compound, space group, case, theory, result
ThOSe, P4/nmm, -, the Wannier-Mott model (on r2SCAN's masses and permittivity), exciton binding energy in the hydrogenic Wannier model 0.047 eV; Wannier-Mott exciton radius 20.0 Å
MgZn4Se5, I-4, "temperature: 600, bands: hse06, carriers: electrons, doping: 19", "AMSET without the carriers' screening of phonons (r2SCAN's bands fitted to HSE06's, with spin-orbit coupling)", thermoelectric power from AMSET for 10¹⁹ electrons/cm³ at 600 K -164 μV/K; AMSET power factor at 600 K and optimal electron doping 3.9 μW/(cm K²); maximum n-type power factor along the best axis at 600 K (AMSET) 4.0 μW/(cm K²); AMSET n-type PF_best/PF_worst at 600 K and the optimal doping for the best axis 1.0; maximum figure of merit zT under electron doping at 600 K using an assumed lattice thermal conductivity 0.20
Cr23C6-type Fe₂₃B₆, Fm3̄m, -, "phonons alone in PBEsol, with the spins held in order, at 300 K", electron MFP for e-ph scattering ℓe-ph(300 K) 2.6 nm; phonon-limited electrical resistivity at 300 K 105.29 μΩ-cm
In₂BiP, I4̄2d, -, r2SCAN+rVV10, mass per unit volume 6.29 g/cm^3; energy relative to competing phases 37 meV per atom; cohesive energy 3.01 eV atom⁻¹; N(EF) 0.00 per eV per atom